Calculated properties

Ca4AuCu [I422], -2% biaxial strain in the (001) plane | SevenNet-0 (machine-learned potential) | volume: 28.8 Å^3/atom
SrThF6 [#225] | AM05+SOC | computed minimum vertical band gap: 6.810 eV
Tl3IBr2 [#71] | BEEF-vdW | volume: 43.4 Å^3/atom
Cd3HgTe4 [#160] | r2SCAN meta-GGA | heat of formation: -0.47 eV/atom
BiSb3Ge2O10 [#1] | GGA-PBEsol | static dielectric constant κ: 24.9
Zn2CdGe3As6 [C2] | GGA-PBEsol | compression modulus: 65 GPa
Sr2PdAl3 [P-6m2] | HSE06 hybrid DFT | compression modulus: 43 GPa
Al5AsSb4 [#160], +3% [1-100] uniaxial strain, lateral dimensions fixed | PET-OMat-S (machine-learned potential) | E_strained − E_unstrained: 7.426 meV per atom | uniaxial tensile stress (negative in compression): 2.681 GPa
KNaCdSe2 [#119], lattice fixed to that of KNaCdTe2 | r2SCAN meta-GGA | nearest-neighbor distance averaged over all atoms: 3.060 Å | mean distance d_avg of the 4 nearest atoms from the Se site: 2.814 Å
Sr4Br3Cl5 [#6] | TM | computed minimum vertical band gap: 4.957 eV
MgSnO2 [#107] | rVV10 (remark: without LO-TO splitting) | highest phonon wavenumber at q = 0 (without LO–TO splitting): 551 1/cm
Hf2Ni2GaSb [#122] | SevenNet-l3i5 (machine-learned potential) | heat of formation: -0.65 eV/atom